Computed values

PdPt2IrSi4 [Pm] / GGA-PBEsol / shortest Ir nearest-neighbour distance 2.402 Å / longest Ir–neighbour distance in the first coordination sphere 2.921 Å